At the MACE-MPA-0 (machine-learned potential) level, TaWNb8 [P-1] shows a shear modulus (Hill average) of 20.55 GPa, a Young's modulus (Hill average) of 59.47 GPa, a highest zone-centre vibration of the computed cell of 214.9 cm⁻¹, an energy of mixing from WNb4 and TaNb4 in the C2/m structure of -5.777 meV/atom, a Poisson's ratio (Hill average) of 0.447 and a longitudinal speed of sound in a polycrystal of 4.592 km/s.
According to DFT (PBEsol), KAgSbCl6 [C2] has a shear modulus (Hill average) of 4.03 GPa, a Young's modulus (Hill average) of 11.00 GPa, a Poisson's ratio (Hill average) of 0.365, a longitudinal speed of sound in a polycrystal of 2.527 km/s, a transverse speed of sound in a polycrystal of 1.167 km/s and an elastic Debye temperature of 125.9 K.
At the PET-OMAD-S (machine-learned potential) level, NaCaHgSb [F-43m] shows a shear modulus (Hill average) of 21.14 GPa, a Young's modulus (Hill average) of 52.49 GPa, an elastic constant C11 of 62.97 GPa, an elastic constant C12 of 19.27 GPa, an elastic constant C44 of 20.68 GPa and a Poisson's ratio (Hill average) of 0.241.
According to PET-OMAD-S (machine-learned potential), ZrTiPt2Si2 [P-4m2] has a shear modulus (Hill average) of 65.37 GPa, a Young's modulus (Hill average) of 173.8 GPa, an elastic constant C11 of 268.1 GPa, an elastic constant C12 of 106.9 GPa, an elastic constant C13 of 135.2 GPa and an elastic constant C33 of 236.9 GPa.
At the MACE-MPA-0 (machine-learned potential) level, Ta2NbVN4 [P4mm] (remark: not the ground state) shows a shear modulus (Hill average) of 111.3 GPa, a Young's modulus (Hill average) of 297.7 GPa, an elastic constant C11 of 483.5 GPa, an elastic constant C12 of 317.5 GPa, an elastic constant C13 of 217.5 GPa and an elastic constant C33 of 357.5 GPa.
According to MACE-MPA-0 (machine-learned potential), Tl4As3Bi [P-43m] has a shear modulus (Hill average) of 5.07 GPa, a Young's modulus (Hill average) of 14.44 GPa, an elastic constant C11 of 38.01 GPa, an elastic constant C12 of 28.13 GPa, an elastic constant C44 of 5.16 GPa and a Poisson's ratio (Hill average) of 0.423.
At the MACE-MPA-0 (machine-learned potential) level, Pt6SnPb5 [R32] shows a shear modulus (Hill average) of 27.77 GPa, a Young's modulus (Hill average) of 75.33 GPa, a highest zone-centre vibration of the computed cell of 149.6 cm⁻¹, an energy of mixing from PtSn and PtPb in the P63/mmc structure of -1.094 meV/atom, a Poisson's ratio (Hill average) of 0.356 and a longitudinal speed of sound in a polycrystal of 2.961 km/s.
According to MACE-MPA-0 (machine-learned potential), SrCaY4Ag4Au2 [Imm2] has a shear modulus (Hill average) of 24.58 GPa, a Young's modulus (Hill average) of 63.38 GPa, a highest zone-centre vibration of the computed cell of 151.0 cm⁻¹, an energy of mixing from CaY2Ag2Au and SrY2Ag2Au in the I4mm structure of 2.251 meV/atom, a Poisson's ratio (Hill average) of 0.289 and a longitudinal speed of sound in a polycrystal of 3.392 km/s.